DFT results

antiparallel bilayer of GaSe-type AlSe with its upper layer shifted 7/12 of the cell's long diagonal from AbbA AccA stacking, sites lettered from the bottom, anions in capitals, AbbA BaaB is at 1/3 / r²SCAN+rVV10 (remark: not checked against measurements) / total energy relative to AbbA BaaB stacking 9.17 meV per unit cell / d_int (distance between the layers' facing atomic planes) 3.423 Å
bilayer of GaSe-type GaInS2 (S-Ga-In-S from the bottom) on GaSe in AbbA CbbC stacking, stacking listed bottom to top, anions in uppercase, layers strained to a common in-plane lattice constant / rev-vdW-DF2 (remark: not checked against measurements; sensitive to the choice of valence shells) / total energy relative to AbbA BaaB stacking -4.30 meV per unit cell / d_int (distance between the layers' facing atomic planes) 3.089 Å
a bilayer of GaSe-type GaInS2 (S-Ga-In-S from the bottom) with its upper layer shifted 7/12 of the cell's long diagonal from AbbA AccA stacking, sites lettered from the bottom, anions in capitals, AbbA BaaB is at 1/3 / r²SCAN+rVV10 (remark: not checked against measurements) / total energy relative to AbbA BaaB stacking 11.96 meV per unit cell / d_int (distance between the layers' facing atomic planes) 3.164 Å / Δφ (electrostatic potential in vacuum, above minus below) -787.8 mV
antiparallel (AP) GaSe-type AlTe bilayer, stacked AbbA CbbC from bottom to top, stacking listed bottom to top, anions in uppercase / r²SCAN+rVV10 (remark: not checked against measurements) / total energy relative to AbbA BaaB stacking 2.90 meV per unit cell